With GGA-PBE, we obtain for PbGe<sub>9</sub> (space group Cm) a density of 5.581 g/cm³, a mean distance to the nearest neighbour of 2.521 Å, a lattice constant a of 13.82 Å, a lattice constant b of 4.157 Å, a lattice constant c of 10.22 Å and a β of the conventional cell of 119.3 °. With GGA-PBEsol, we obtain for ScCu2InO4 (space group C2/m) a density of 5.521 g/cm³, a mean distance to the nearest neighbour of 1.901 Å, a lattice constant a of 11.59 Å, a lattice constant b of 3.257 Å, a lattice constant c of 5.670 Å and a β of the conventional cell of 99.57 °.